Simulation summary

CsCuGe2 (P42/mmc, no. 131) by r2SCAN → calculated Eg^dir 0.694 eV
K3NaMoWO8 (P3m1, no. 156), ε_[11-20] = -0.5%, uniaxial by HSE06 → calculated Eg^dir 6.350 eV, strain energy per atom 0.050 meV/atom, uniaxial stress (tension positive) -0.180 GPa
SrCaMgTeO6 (Cm) by HLE16 → calculated Eg^dir 3.134 eV
MgGa2SnN4 (Pmm2, no. 25) by HSE06 → calculated Eg^dir 1.709 eV
Sr2AsBr (R-3m, no. 166), under biaxial strain of +1.2% in the (0001) plane by PBEsol → calculated Eg^dir 1.336 eV
rhombohedral barium titanate, +1.5% [11-20] uniaxial strain, lateral dimensions fixed by evGW0@r2SCAN → calculated Eg^dir 4.804 eV [experiment: unstrained BaTiO3 (tetragonal, P4mm): smallest direct gap = 3.05 eV (single crystal, 298 K, from k^2 extrapolation, optical absorption edge)]
2H-YCuO2, at a pressure of 5 GPa by r2SCAN → calculated Eg^dir 3.060 eV
In6NP4As (R3), +2% biaxial strain in the (0001) plane by HSE06 → calculated Eg^dir 0.344 eV
Ga2Al2P3Sb (P3m1, no. 156) by HSE06 → calculated Eg^dir 0.517 eV, mh* (harmonic average over directions) 0.210 m_e
K4ZnSb2 (R-3m, no. 166) by r2SCAN → calculated Eg^dir 1.343 eV
BaPb2F6 (Immm, no. 71) by r2SCAN0 → calculated Eg^dir 7.317 eV
aluminum phosphide (P42/mnm, no. 136), under biaxial strain of +3% in the (100) plane by evGW@r2SCAN → calculated Eg^dir 2.515 eV [experiment: unstrained AlP (F-43m): smallest direct gap = 3.55 eV (300 K)]
MgAl2SiO6 (R-3) by r2SCAN+D3(BJ) → calculated Eg^dir 6.949 eV
LiBeP (P4/nmm), +0.75% uniaxial strain along [001] by LDA → calculated Eg^dir 1.704 eV
rhombohedral potassium niobate (R3m, no. 160), ε_[11-20] = +4.5%, uniaxial by LDA → calculated Eg^dir 2.925 eV
In2Al2P3Sb (Pmm2, no. 25), at the lattice parameters of In2Al2P3As by HSE06 → calculated Eg^dir 1.138 eV
MgHg2ZnTe4 (P3m1, no. 156) by GW (G0W0 from HSE06) → calculated Eg^dir 1.032 eV
wurtzite InSb (P63mc), -4.5% biaxial strain in the (0001) plane by HSE06 → calculated Eg^dir 0.338 eV, strain energy per atom 47.59 meV/atom, mean in-plane stress σ∥ (positive = tensile) -5.102 GPa [experiment: unstrained InSb (ZnS type, F-43m): band gap = 0.17 eV (298 K)]
BaAl2Te4 (Cccm, no. 66) by r2SCAN+SOC → calculated Eg^dir 2.033 eV
SrNiSeO6 (P312), at 2 GPa by r2SCAN → calculated Eg^dir 1.675 eV
BSH (P21/m, no. 11) by HSE06+D3 → calculated Eg^dir 4.409 eV
silicon diselenide (C222, no. 21) by HSE06+D3(BJ) → calculated Eg^dir 1.923 eV
fergusonite lutetium tantalate (C2/c, no. 15), ε_biax = -2.4% in the (001) plane, all other strains zero by PBEsol → calculated Eg^dir 3.987 eV
MgCdS2 (P-4m2) by PBEsol → calculated Eg^dir 1.899 eV
CdSnSSe (R-3m, no. 166) by HSE06 → calculated Eg^dir 1.011 eV, mh* (harmonic average over directions) 0.416 m_e
HfZrPtS6 (P3m1, no. 156) by HSE06+D3(BJ) → calculated Eg^dir 1.872 eV
α-PbBiVO5, ε_[001] = -1%, uniaxial by r2SCAN+SOC → calculated Eg^dir 3.013 eV
LiCa2AgBr6 (R3, no. 146), ε_[1-100] = +1.5%, uniaxial by LDA → calculated Eg^dir 2.931 eV
ZrPd2O6 (P-31m) by r2SCAN+rVV10 → calculated Eg^dir 1.541 eV
Al3PBiSb (P3m1, no. 156) by HSE06 → calculated Eg^dir 0.391 eV, mh* (harmonic average over directions) 0.176 m_e, Voigt–Reuss–Hill shear modulus 34.01 GPa, Young's modulus (Voigt–Reuss–Hill average) 85.75 GPa, c11 109.5 GPa, c12 35.98 GPa
B2Ga2Al3As7 (R3m, no. 160) by SCAN+rVV10 → calculated Eg^dir 0.476 eV
Cd3Sn3S4Se2 (P3m1, no. 156), at the lattice parameters of Pb3Sn3S4Se2 by HSE06 → calculated Eg^dir 0.868 eV